- isolated P⁰–K⁰ atom pair, spin-polarized (unrestricted), lowest state found: scalar-relativistic r²SCAN net number of unpaired spins at a separation of 1 Å 0.00, net number of unpaired spins at a separation of 1.1 Å 0.00, net number of unpaired spins at a separation of 1.2 Å 0.00, net number of unpaired spins at a separation of 1.3 Å 0.00, net number of unpaired spins at a separation of 1.4 Å 0.00, net number of unpaired spins at a separation of 1.5 Å 0.00
- isolated S⁰–Sb⁰ atom pair, spin-polarized (unrestricted), lowest state found: scalar-relativistic r²SCAN net number of unpaired spins at a separation of 2 Å 1, net number of unpaired spins at a separation of 2.2 Å 1
- isolated Ne⁰–Cl⁰ atom pair, spin-polarized (unrestricted), lowest state found: scalar-relativistic MP2 (remark: unlike r2SCAN's) net number of unpaired spins at a separation of 0.2 Å 1, net number of unpaired spins at a separation of 0.4 Å 3
- isolated In⁰–Sb⁰ atom pair, spin-polarized (unrestricted), lowest state found: scalar-relativistic r²SCAN net number of unpaired spins at a separation of 1.5 Å 0.00, net number of unpaired spins at a separation of 1.6 Å 0.00, net number of unpaired spins at a separation of 1.8 Å 0.00, net number of unpaired spins at a separation of 2 Å 0.00, net number of unpaired spins at a separation of 2.2 Å 2, net number of unpaired spins at a separation of 2.4 Å 2
- isolated Ba⁰–Hg⁰ atom pair, spin-polarized (unrestricted), lowest state found: scalar-relativistic r²SCAN net number of unpaired spins at a separation of 0.4 Å 2, net number of unpaired spins at a separation of 0.45 Å 2, net number of unpaired spins at a separation of 0.5 Å 2, net number of unpaired spins at a separation of 0.6 Å 2, net number of unpaired spins at a separation of 0.7 Å 2, net number of unpaired spins at a separation of 0.8 Å 2
- isolated Rb⁰–Te⁰ atom pair, spin-polarized (unrestricted), lowest state found: scalar-relativistic LDA (remark: unlike r2SCAN's) net number of unpaired spins at a separation of 0.35 Å 1, net number of unpaired spins at a separation of 0.5 Å 3
- an isolated pair of neutral Cu and Ta atoms, lowest electronic state found, spin-unrestricted: scalar-relativistic Hartree-Fock (remark: unlike r2SCAN's) net number of unpaired spins at a separation of 0.35 Å 4, net number of unpaired spins at a separation of 1.1 Å 6, net number of unpaired spins at a separation of 1.2 Å 6, net number of unpaired spins at a separation of 1.3 Å 6, net number of unpaired spins at a separation of 1.4 Å 6
- isolated As⁰–Zr⁰ atom pair, spin-polarized (unrestricted), lowest state found: scalar-relativistic LDA (remark: unlike r2SCAN's) net number of unpaired spins at a separation of 1.5 Å 1, net number of unpaired spins at a separation of 1.6 Å 1
- isolated Kr⁰–Mo⁰ atom pair, spin-polarized (unrestricted), lowest state found: scalar-relativistic CCSD(T) (remark: unlike r2SCAN's) net number of unpaired spins at a separation of 1.3 Å 0.00
- an isolated pair of neutral S and Ga atoms, lowest electronic state found, spin-unrestricted: scalar-relativistic r²SCAN net number of unpaired spins at a separation of 1.8 Å 1, net number of unpaired spins at a separation of 2 Å 1
- isolated Sn⁰–Pt⁰ atom pair, spin-polarized (unrestricted), lowest state found: scalar-relativistic Hartree-Fock (remark: unlike r2SCAN's) net number of unpaired spins at a separation of 0.45 Å 2, net number of unpaired spins at a separation of 0.6 Å 2, net number of unpaired spins at a separation of 1.5 Å 2
- isolated Sb⁰–La⁰ atom pair, spin-polarized (unrestricted), lowest state found: scalar-relativistic r²SCAN net number of unpaired spins at a separation of 2.4 Å 0.00, net number of unpaired spins at a separation of 2.6 Å 0.00